Calculated properties

The etch step PF3(g) → F (on 1 Al) + PF2 (on 1 O) (PF3 breaking its P-F bond) on pristine amorphous Al2O3 (1.11 nm² cell) was studied in r²SCAN+rVV10 (remark: one patch of a glass that a learned potential made), where its change in the cell's outward dipole (with the products adsorbed, from the surface before the step) equals -0.16 e Å.
The etch step (*GeF)(*Si)2SiF + H(g) → (*Si)2SiHF + *GeF• (H• breaking the Si-Ge dimer bond, from the Si side) on F-covered Si0.5Ge0.5(100) surface (2×1, 1 F on each dimer atom) (at a site with one Si that starts bonded to F at 1.60, Si at 2.35, Si at 2.36 and Ge at 2.47 Å, whose 2.47 Å bond breaks, 1.22 nm² cell) was studied in r²SCAN+rVV10 (remark: one random arrangement of the alloy), where its change in the cell's outward dipole (with the products adsorbed, from the surface before the step) equals 0.27 e Å.
Within r²SCAN+rVV10, the etch step (*O)2HfF2 + HF(g) → (*O)HfF3 + *OH (HF breaking the Hf-O back bond; once the site has reacted with 1 HF; Hf in place of the reacting Si atom; the site also has a dative bond to *OH) on (101)-oriented α-cristobalite SiO2 with 4.9 single surface silanol groups per square nanometer (1.63 nm² cell) (remark: the path runs on past a lower adduct) is found to have a change in the cell's outward dipole (with the products adsorbed, from the surface before the step) of 0.07 e Å.
Within r²SCAN+rVV10, the etch step (*Ge)Ge(OH)3 + H2O(g) → *GeH + Ge(OH)4(g) (H2O breaking the last Ge-Ge back bond; once the site has reacted with 2 H2O) on (2×1) Ge(100) with one hydrogen atom chemisorbed on each atom of the surface dimers (1.28 nm² cell) is found to have a change in the cell's outward dipole (at the transition state, from the surface before the step) of -0.19 e Å, a Hirshfeld charge of the reacting O atom (at the transition state) of -0.14 e and a Hirshfeld charge of the reacting H atom (at the transition state) of 0.12 e.